Simulation summary

MACE-MPA-0 (machine-learned potential) run on Rb2NiBr5 (space group I4mm), (100) surface, 7.4 Å film finished: surface energy = 0.1 J/m²
PBEsol+D3(BJ) run on InS, Ge-on-In substitution (Ge_In) in a sheet, site fraction 1/18 (remark: doubtful) finished: net spin moment of the cell = 0.500 μB, largest spin moment on one atom = 0.089 μB
EAM (force field) run on AuTi2 (space group I4/mmm) (remark: doubtful: it relaxed to a cell whose proportions differ from the given one's by over 8%) finished: shear modulus (Hill average) = 26.93 GPa, Young's modulus (Hill average) = 74.69 GPa, elastic constant C11 = 162.1 GPa, elastic constant C12 = 65.52 GPa, elastic constant C13 = 100.5 GPa, elastic constant C33 = 130.0 GPa
GGA-PBEsol run on Cr3MnO8 (space group Cm) finished: net magnetic moment = 0.8 μB per atom
HISS run on Al3Co2Pt (space group P4/mmm), (1 0 1) surface, 10.7-Å-thick slab (remark: doubtful: it includes the strain energy of another functional's geometry) finished: surface energy = 2.5 J/m²
r²SCAN run on La3Ir7Cu2 (space group C2/m), neutral Cu-on-La antisite (20-fold site), 36-atom cell finished: mean outward shift of the defect site's first shell of neighbours = -0.032 Å, largest shift of a host atom = 0.238 Å
r²SCAN run on γ-TiAl (space group P4/mmm), Ba substituting for Ti, 1 in 16 finished: density of states within about 0.4 eV of the Fermi level = 0.827 states/eV per atom
LDA run on Cu2InSn (space group Pmmn), (1 0 0) surface, 8.2-Å-thick slab (remark: doubtful) finished: density of states within about 0.2 eV of the Fermi level = 0.467 states/eV per atom